When the gas-phase reaction Ni(dmamp)2 → Ni(dmamp) + dmamp (dmamp: 1-dimethylamino-2-methyl-2-propoxo) is calculated with a collision-limit estimate on ωB97M-V//PBE0-D3(BJ) (remark: not checked against measurements; a ground state's spin is unsure), the log10 of an upper bound on the high-pressure rate constant in s⁻¹ at 200 °C is -25.8, the log10 of an upper bound on the high-pressure rate constant in s⁻¹ at 300 °C is -17.3 and the log10 of an upper bound on the high-pressure rate constant in s⁻¹ at 400 °C is -11.3.

When the gas-phase reaction CoCp(CO)(PF3) → CoCp(PF3) + CO is calculated with a collision-limit estimate on ωB97M-V//PBE0-D3(BJ) (remark: not checked against measurements; unsure, as CCSD(T) disagrees), the log10 of an upper bound on the high-pressure rate constant in s⁻¹ at 200 °C is 5.8, the log10 of an upper bound on the high-pressure rate constant in s⁻¹ at 300 °C is 8.0 and the log10 of an upper bound on the high-pressure rate constant in s⁻¹ at 400 °C is 9.6.

When the gas-phase reaction GaMe2(vinyl) → GaMe2 + vinyl is calculated with a collision-limit estimate on PBE0-D3(BJ) (remark: not checked against measurements), the log10 of an upper bound on the high-pressure rate constant in s⁻¹ at 200 °C is -19.0, the log10 of an upper bound on the high-pressure rate constant in s⁻¹ at 300 °C is -12.4 and the log10 of an upper bound on the high-pressure rate constant in s⁻¹ at 400 °C is -7.8.

We ran a collision-limit estimate on r2SCAN-D4//PBE0-D3(BJ) on the gas-phase reaction [Sn(OtBu)2]2 → 2 Sn(OtBu)2 (remark: not checked against measurements) and found that its log10 of an upper bound on the high-pressure rate constant in s⁻¹ at 200 °C is 2.7, its log10 of an upper bound on the high-pressure rate constant in s⁻¹ at 300 °C is 5.8 and its log10 of an upper bound on the high-pressure rate constant in s⁻¹ at 400 °C is 8.1.

When the gas-phase reaction NF2Cl → NF2 + Cl is calculated with a collision-limit estimate on ωB97M(2)//PBE0-D3(BJ) (remark: not checked against measurements), the log10 of an upper bound on the high-pressure rate constant in s⁻¹ at 200 °C is 0.9, the log10 of an upper bound on the high-pressure rate constant in s⁻¹ at 300 °C is 3.7 and the log10 of an upper bound on the high-pressure rate constant in s⁻¹ at 400 °C is 5.6.

When the gas-phase reaction Fe(CO)4(PEt3) → Fe(CO)4 + PEt3 is calculated with a collision-limit estimate on ωB97M(2)//PBE0-D3(BJ) (remark: not checked against measurements; far from the other functionals; a ground state's spin is unsure), the log10 of an upper bound on the high-pressure rate constant in s⁻¹ at 200 °C is -15.5, the log10 of an upper bound on the high-pressure rate constant in s⁻¹ at 300 °C is -9.1 and the log10 of an upper bound on the high-pressure rate constant in s⁻¹ at 400 °C is -4.6.

When the gas-phase reaction SbMe2(OSiMe3) → SbMe2 + OSiMe3 is calculated with a collision-limit estimate on r2SCAN-D4//PBE0-D3(BJ) (remark: not checked against measurements), the log10 of an upper bound on the high-pressure rate constant in s⁻¹ at 200 °C is -18.8, the log10 of an upper bound on the high-pressure rate constant in s⁻¹ at 300 °C is -12.1 and the log10 of an upper bound on the high-pressure rate constant in s⁻¹ at 400 °C is -7.5.

When the gas-phase reaction SnCl2(PMe3) → SnCl2 + PMe3 is calculated with a collision-limit estimate on CCSD(T)//PBE0-D3(BJ) (remark: not checked against measurements), the log10 of an upper bound on the high-pressure rate constant in s⁻¹ at 200 °C is 6.8, the log10 of an upper bound on the high-pressure rate constant in s⁻¹ at 300 °C is 8.8 and the log10 of an upper bound on the high-pressure rate constant in s⁻¹ at 400 °C is 10.2.

We ran a collision-limit estimate on r2SCAN-D4//PBE0-D3(BJ) on the gas-phase reaction Hf(NMe2)4 → Hf(NMe2)3 + NMe2 (remark: not checked against measurements) and found that its log10 of an upper bound on the high-pressure rate constant in s⁻¹ at 200 °C is -20.6, its log10 of an upper bound on the high-pressure rate constant in s⁻¹ at 300 °C is -13.6 and its log10 of an upper bound on the high-pressure rate constant in s⁻¹ at 400 °C is -8.7.

When the gas-phase reaction Al(OEt)3 → Al(OEt)2 + OEt is calculated with a collision-limit estimate on PBE0-D3(BJ) (remark: not checked against measurements), the log10 of an upper bound on the high-pressure rate constant in s⁻¹ at 200 °C is -28.5, the log10 of an upper bound on the high-pressure rate constant in s⁻¹ at 300 °C is -19.8 and the log10 of an upper bound on the high-pressure rate constant in s⁻¹ at 400 °C is -13.7.

When the gas-phase reaction [InH2(NEt2)]2 → 2 InH2(NEt2) is calculated with a collision-limit estimate on ωB97M-V//PBE0-D3(BJ) (remark: not checked against measurements), the log10 of an upper bound on the high-pressure rate constant in s⁻¹ at 200 °C is -1.7, the log10 of an upper bound on the high-pressure rate constant in s⁻¹ at 300 °C is 2.3 and the log10 of an upper bound on the high-pressure rate constant in s⁻¹ at 400 °C is 5.0.

We ran a collision-limit estimate on ωB97M(2)//PBE0-D3(BJ) on the gas-phase reaction [WOCl4]2 → 2 WOCl4 (remark: not checked against measurements) and found that its log10 of an upper bound on the high-pressure rate constant in s⁻¹ at 200 °C is 12.9.

We ran a collision-limit estimate on ωB97M-V//PBE0-D3(BJ) on the gas-phase reaction [InH2(NH2)]2 → 2 InH2(NH2) (remark: not checked against measurements) and found that its log10 of an upper bound on the high-pressure rate constant in s⁻¹ at 200 °C is -3.0, its log10 of an upper bound on the high-pressure rate constant in s⁻¹ at 300 °C is 0.9 and its log10 of an upper bound on the high-pressure rate constant in s⁻¹ at 400 °C is 3.7.

When the gas-phase reaction AlMe2(GeH3) → AlMe2 + GeH3 is calculated with a collision-limit estimate on r2SCAN-D4//PBE0-D3(BJ) (remark: not checked against measurements), the log10 of an upper bound on the high-pressure rate constant in s⁻¹ at 200 °C is -13.5, the log10 of an upper bound on the high-pressure rate constant in s⁻¹ at 300 °C is -8.2 and the log10 of an upper bound on the high-pressure rate constant in s⁻¹ at 400 °C is -4.5.

When the gas-phase reaction Mg(iBu)2 → Mg(iBu) + iBu is calculated with a collision-limit estimate on PBE0-D3(BJ) (remark: not checked against measurements), the log10 of an upper bound on the high-pressure rate constant in s⁻¹ at 200 °C is -5.3, the log10 of an upper bound on the high-pressure rate constant in s⁻¹ at 300 °C is -0.8 and the log10 of an upper bound on the high-pressure rate constant in s⁻¹ at 400 °C is 2.4.

When the gas-phase reaction PdBr2 → PdBr + Br is calculated with a collision-limit estimate on r2SCAN-D4//PBE0-D3(BJ) (remark: not checked against measurements; a ground state's spin is unsure), the log10 of an upper bound on the high-pressure rate constant in s⁻¹ at 200 °C is -7.8, the log10 of an upper bound on the high-pressure rate constant in s⁻¹ at 300 °C is -3.7 and the log10 of an upper bound on the high-pressure rate constant in s⁻¹ at 400 °C is -0.8.

We ran a collision-limit estimate on ωB97M-V//PBE0-D3(BJ) on the gas-phase reaction La(acnac)3 → La(acnac)2 + acnac (acnac: 4-methylamino-3-penten-2-onato) (remark: not checked against measurements; the functionals disagree widely) and found that its log10 of an upper bound on the high-pressure rate constant in s⁻¹ at 200 °C is -33.9, its log10 of an upper bound on the high-pressure rate constant in s⁻¹ at 300 °C is -24.3 and its log10 of an upper bound on the high-pressure rate constant in s⁻¹ at 400 °C is -17.6.

When the gas-phase reaction SiMe2(OH)2 → SiMe(OH)2 + Me is calculated with a collision-limit estimate on CCSD(T)//PBE0-D3(BJ) (remark: not checked against measurements), the log10 of an upper bound on the high-pressure rate constant in s⁻¹ at 200 °C is -24.8, the log10 of an upper bound on the high-pressure rate constant in s⁻¹ at 300 °C is -17.1 and the log10 of an upper bound on the high-pressure rate constant in s⁻¹ at 400 °C is -11.8.

When the gas-phase reaction WF5(SH) → WF5 + SH is calculated with a collision-limit estimate on ωB97M-V//PBE0-D3(BJ) (remark: not checked against measurements), the log10 of an upper bound on the high-pressure rate constant in s⁻¹ at 200 °C is -5.4, the log10 of an upper bound on the high-pressure rate constant in s⁻¹ at 300 °C is -1.3 and the log10 of an upper bound on the high-pressure rate constant in s⁻¹ at 400 °C is 1.6.

We ran a collision-limit estimate on ωB97M(2)//PBE0-D3(BJ) on the gas-phase reaction LuH3 → LuH2 + H (remark: not checked against measurements) and found that its log10 of an upper bound on the high-pressure rate constant in s⁻¹ at 200 °C is -16.2, its log10 of an upper bound on the high-pressure rate constant in s⁻¹ at 300 °C is -10.6 and its log10 of an upper bound on the high-pressure rate constant in s⁻¹ at 400 °C is -6.6.

When the gas-phase reaction Mn(iPrCp)2 → Mn(iPrCp) + iPrCp is calculated with a collision-limit estimate on ωB97M-V//PBE0-D3(BJ) (remark: not checked against measurements; the functionals disagree widely; a ground state's spin is unsure), the log10 of an upper bound on the high-pressure rate constant in s⁻¹ at 200 °C is -11.2, the log10 of an upper bound on the high-pressure rate constant in s⁻¹ at 300 °C is -5.2 and the log10 of an upper bound on the high-pressure rate constant in s⁻¹ at 400 °C is -1.0.

When the gas-phase reaction TaCl4(OAc) → TaCl4 + OAc is calculated with a collision-limit estimate on PBE0-D3(BJ) (remark: not checked against measurements), the log10 of an upper bound on the high-pressure rate constant in s⁻¹ at 200 °C is -23.4, the log10 of an upper bound on the high-pressure rate constant in s⁻¹ at 300 °C is -15.8 and the log10 of an upper bound on the high-pressure rate constant in s⁻¹ at 400 °C is -10.6.

When the gas-phase reaction Ti(NMe2)3(NiPr2) → Ti(NMe2)3 + NiPr2 is calculated with a collision-limit estimate on PBE0-D3(BJ) (remark: not checked against measurements), the log10 of an upper bound on the high-pressure rate constant in s⁻¹ at 200 °C is -13.7, the log10 of an upper bound on the high-pressure rate constant in s⁻¹ at 300 °C is -7.7 and the log10 of an upper bound on the high-pressure rate constant in s⁻¹ at 400 °C is -3.6.

We ran a collision-limit estimate on ωB97M(2)//PBE0-D3(BJ) on the gas-phase reaction AlCl3(OH2) → AlCl3 + H2O (remark: not checked against measurements) and found that its log10 of an upper bound on the high-pressure rate constant in s⁻¹ at 200 °C is 4.6, its log10 of an upper bound on the high-pressure rate constant in s⁻¹ at 300 °C is 6.7 and its log10 of an upper bound on the high-pressure rate constant in s⁻¹ at 400 °C is 8.1.

When the gas-phase reaction ReO3Br → ReO3 + Br is calculated with a collision-limit estimate on r2SCAN-D4//PBE0-D3(BJ) (remark: not checked against measurements), the log10 of an upper bound on the high-pressure rate constant in s⁻¹ at 200 °C is -23.0, the log10 of an upper bound on the high-pressure rate constant in s⁻¹ at 300 °C is -16.1 and the log10 of an upper bound on the high-pressure rate constant in s⁻¹ at 400 °C is -11.2.

When the gas-phase reaction Mo(NtBu)2(OiPr)2 → Mo(NtBu)2(OiPr) + OiPr is calculated with a collision-limit estimate on ωB97M(2)//PBE0-D3(BJ) (remark: not checked against measurements), the log10 of an upper bound on the high-pressure rate constant in s⁻¹ at 200 °C is -22.8, the log10 of an upper bound on the high-pressure rate constant in s⁻¹ at 300 °C is -15.1 and the log10 of an upper bound on the high-pressure rate constant in s⁻¹ at 400 °C is -9.7.

When the gas-phase reaction Zr(nPr)Cl3 → ZrCl3 + nPr is calculated with a collision-limit estimate on CCSD(T)//PBE0-D3(BJ) (remark: not checked against measurements), the log10 of an upper bound on the high-pressure rate constant in s⁻¹ at 200 °C is -11.8, the log10 of an upper bound on the high-pressure rate constant in s⁻¹ at 300 °C is -6.4 and the log10 of an upper bound on the high-pressure rate constant in s⁻¹ at 400 °C is -2.6.

We ran a collision-limit estimate on PBE0-D3(BJ) on the gas-phase reaction SiMeF3 → SiMeF2 + F (remark: not checked against measurements) and found that its log10 of an upper bound on the high-pressure rate constant in s⁻¹ at 200 °C is -54.6, its log10 of an upper bound on the high-pressure rate constant in s⁻¹ at 300 °C is -41.9 and its log10 of an upper bound on the high-pressure rate constant in s⁻¹ at 400 °C is -33.0.

When the gas-phase reaction TiCp(NMe2)3 → TiCp(NMe2)2 + NMe2 is calculated with a collision-limit estimate on ωB97M-V//PBE0-D3(BJ) (remark: not checked against measurements; unsure, as CCSD(T) disagrees), the log10 of an upper bound on the high-pressure rate constant in s⁻¹ at 200 °C is -7.7, the log10 of an upper bound on the high-pressure rate constant in s⁻¹ at 300 °C is -2.9 and the log10 of an upper bound on the high-pressure rate constant in s⁻¹ at 400 °C is 0.5.

We ran a collision-limit estimate on r2SCAN-D4//PBE0-D3(BJ) on the gas-phase reaction Hf(SiH3)(NMe2)3 → Hf(SiH3)(NMe2)2 + NMe2 (remark: not checked against measurements) and found that its log10 of an upper bound on the high-pressure rate constant in s⁻¹ at 200 °C is -22.6, its log10 of an upper bound on the high-pressure rate constant in s⁻¹ at 300 °C is -15.0 and its log10 of an upper bound on the high-pressure rate constant in s⁻¹ at 400 °C is -9.7.

When the gas-phase reaction SeCl(NEt2) → SeCl + NEt2 is calculated with a collision-limit estimate on PBE0-D3(BJ) (remark: not checked against measurements), the log10 of an upper bound on the high-pressure rate constant in s⁻¹ at 200 °C is -5.7, the log10 of an upper bound on the high-pressure rate constant in s⁻¹ at 300 °C is -1.4 and the log10 of an upper bound on the high-pressure rate constant in s⁻¹ at 400 °C is 1.6.

When the gas-phase reaction TiCl(OH)3 → Ti(OH)3 + Cl is calculated with a collision-limit estimate on ωB97M(2)//PBE0-D3(BJ) (remark: not checked against measurements), the log10 of an upper bound on the high-pressure rate constant in s⁻¹ at 200 °C is -28.0, the log10 of an upper bound on the high-pressure rate constant in s⁻¹ at 300 °C is -20.2 and the log10 of an upper bound on the high-pressure rate constant in s⁻¹ at 400 °C is -14.7.